Simulation summary

Q: What does PET-OMat-S (machine-learned potential) give for tetragonal Br₄ClCs₅ (I4/m, tetragonal) (shear strain of +4.5% between the [100] and [001] directions)?
A: The E_strain is 1.062 meV/atom and the shear stress component is 0.154 GPa.

Q: What does GGA-PBEsol give for trigonal HfN₃Ti₂ (P3̄m1, trigonal) (biaxial ε_∥ = +1.6%, (112̄0) plane)?
A: The average volume per atom is 10.2 Å3/atom.

Q: What does PET-OMat-S (machine-learned potential) give for cubic GaPb₃ (Fm3̄m, cubic)?
A: The enthalpy of formation is 0.08 eV per atom.

Q: What does LDA give for α-BrNTi (biaxial ε_∥ = +1.5%, (001) plane)?
A: The harmonic average of the effective mass of holes over crystal directions is 0.200 m_e, the E_strain is 5.821 meV/atom and the average in-plane stress (tensile positive) is 3.609 GPa.

Q: What does GGA-PBEsol give for chalcopyrite As₂SiZn (ε_biax = -3% in the (100) plane, all other strains zero) (remark: doubtful)?
A: The average in-plane stress (tensile positive) is -6.149 GPa.

Q: What does PBE+D3 give for rhombohedral LiNO₃ (R3m, rhombohedral)?
A: The enthalpy of formation is -1.09 eV per atom.
Experiment gives LiNO3 (R-3c) a formation enthalpy of -115.47 kcal/mol (298 K).

Task: estimate the PET-MAD-S 1.6+D3(BJ) (machine-learned potential) result for a sheet of GeAsSe (+2% biaxial strain in its plane).
Answer: E_strain 5.680 meV/atom and mean in-plane 2D stress (positive = tensile) 1.024 N/m

Task: estimate the MS2 result for rhombohedral AlGa₂O₆Sc (R3, rhombohedral) (remark: doubtful).
Answer: harmonic average of the effective mass of holes over crystal directions 1.797 m_e

Q: What does r2SCAN+D3(BJ)-ATM give for La2Si2O7 (P21/m) (+1.5% biaxial strain in the (001) plane)?
A: The m_e* is 0.89 m_e.

Q: What does r²SCAN give for WMoN2 (Pmm2) (+4.5% biaxial strain in the (010) plane, other dimensions held)?
A: The density of states at the Fermi level is 0.611 states/eV per atom and the average Fermi velocity is 4.597 10⁵ m/s.

Q: What does GGA-PBE give for monoclinic Ga₂N₄ScY (Cm, monoclinic) (under 3 GPa pressure)?
A: The average volume per atom is 11.6 Å3/atom.

Task: estimate the PET-OMat-S+D3(BJ) (machine-learned potential) result for chalcopyrite CuAlS2 (I-42d) (-2% uniaxial strain along [001]).
Answer: E_strain 1.300 meV/atom and uniaxial normal stress (compression negative) -1.101 GPa

Task: estimate the r²SCAN result for a sheet of AlPN2.
Answer: ionization potential 6.24 eV

Task: estimate the HSE06 result for trigonal AlN₂Sc (P3m1, trigonal) (+3.6% [112̄0] uniaxial strain).
Answer: calculated minimum direct band gap 4.359 eV

Task: estimate the GGA-PBE result for rhombohedral Li₂O₆OsTa (R3, rhombohedral) (biaxial ε_∥ = -1.2%, (0001) plane).
Answer: unit cell dimension a 5.108 Å, cell length c 13.86 Å, mass density 7.651 g/cm3, mean nearest-neighbour distance 1.965 Å, smallest first-neighbour distance of lithium 1.991 Å and distance from Li to its farthest first-shell neighbor 1.993 Å

Q: What does LDA give for monoclinic IrPtSi₄Ti₂ (Pm, monoclinic) (biaxial ε_∥ = -1.5%, (100) plane)?
A: The average volume per atom is 13.6 Å3/atom.

Task: estimate the SevenNet-0 (machine-learned potential) result for Sc3InGaN5 (I4mm) (-1% uniaxial strain along [001]).
Answer: average volume per atom 11.4 Å3/atom

Task: estimate the HSE06@PBE result for a 2D form of BrClP₂Zr₂.
Answer: calculated minimum direct band gap 1.411 eV

Task: estimate the AM05+U result for Cu2InAlO4 (C2/m) (remark: doubtful).
Answer: harmonic average of the effective mass of holes over crystal directions 2.181 m_e

Q: What does GGA-PBEsol give for trigonal Al₄AsGa₄P₇ (P3m1, trigonal)?
A: The calculated minimum direct band gap is 1.185 eV.

Task: estimate the GGA-PBE result for tetragonal PtZnZr₂ (P4mm, tetragonal).
Answer: density of states N(E) averaged over approximately E_F ± 0.2 eV 0.625 states/eV per atom and average Fermi velocity 4.064 10⁵ m/s

Task: estimate the r2SCAN+rVV10 result for rhombohedral AlGa₂LuSe₆ (R3, rhombohedral).
Answer: harmonic average of the effective mass of holes over crystal directions 0.896 m_e

Task: estimate the GGA-PBEsol result for rhombohedral AgAu₂Sn (R3m, rhombohedral).
Answer: mass density 13.85 g/cm3, mean nearest-neighbour distance 2.860 Å, unit cell dimension a 4.712 Å, cell length c 23.22 Å and mean first-shell distance at the Au site 3.052 Å

Q: What does r²SCAN give for tetragonal O₄TaY (P4̄m2, tetragonal)?
A: The harmonic average of the effective mass of holes over crystal directions is 1.415 m_e.

Q: What does PBE+U give for Ba2SrNi2O6 (I4/mmm)?
A: The magnetic moment is 0.18 Bohr magnetons per atom.

Q: What does GGA-PBE give for orthorhombic BiCu₃P (Pmm2, orthorhombic)?
A: The calculated band-gap energy is 0.00 eV.

Q: What does r²SCAN give for Ba3Sn2TiO9 (P4/mmm)?
A: The unit cell dimension a is 4.096 Å, the cell length c is 12.25 Å, the mass density is 6.800 g/cm3, the mean nearest-neighbour distance is 2.192 Å, the smallest first-neighbour distance of tin is 2.048 Å and the distance from Sn to its farthest first-shell neighbor is 2.094 Å.

Task: estimate the GGA-PBEsol result for tetragonal Cr₄CuO₈Zn (I4̄m2, tetragonal) (biaxial ε_∥ = +2.4%, (100) plane).
Answer: average volume per atom 10.2 Å3/atom

Task: estimate the GGA-PBE result for Sr2Ca2Sb2O (Imm2).
Answer: calculated band-gap energy 0.97 eV

Task: estimate the PET-MAD-S 1.6 (machine-learned potential) result for Chevrel-phase LiMo₆Se₈ (biaxial ε_∥ = -1.5%, (0001) plane).
Answer: average volume per atom 20.5 Å3/atom

Q: What does MACE-MPA-0 (machine-learned potential) give for trigonal Al₃N₂P (P3m1, trigonal)?
A: The average volume per atom is 13.5 Å3/atom.

Task: estimate the LDA result for monoclinic InN₄Sc₃ (C2/m, monoclinic) (biaxial ε_∥ = -0.5%, (001) plane).
Answer: calculated band-gap energy 0.60 eV